Computed values

r2SCAN+rVV10 run on otherwise clean InN(10-10) surface, reaction C2H5* + H* → C2H6(g) (recombinative desorption) at two top atoms that face each other across a trough (In-C2H5 and N-H), surface cell area 1.61 nm² finished: Bader net atomic charge on the reacting In atom, transition state = 1.53 e, Bader net atomic charge on the reacting N atom, transition state = -1.45 e, Bader net atomic charge on the reacting H atom, transition state = 0.36 e, Bader net atomic charge on the reacting C atom, transition state = -0.37 e